DFT results

formula	symmetry	system	method	volume [Å³ per atom]
ZnHgMg2O4	Amm2	-	DFT (PBE)	14.3
ordered Sc0.5In0.5N	R-3m	-	DFT (PBE)	12.3
NbWMo2	P2/m	+2% biaxial strain in the (001) plane	DFT (PBE)	16.7
Ga2InAs2Sb	Imm2	biaxially strained by +2% in the (001) plane	DFT (PBEsol)	26.8